First-principles data

the reaction MoOCl4* + H* → MoOCl3* + HCl* on Mo(110) precovered with 10.7 H per nm², 1.12 nm² cell / RPBE//rev-vdW-DF2 (remark: an adsorbed state may be short-lived; it may split as it lands; the layer rearranges into a higher form than its reference, and a lower one may exist; only an estimate, as no saddle converged) / E_act vs. separately adsorbed reactants 1.81 eV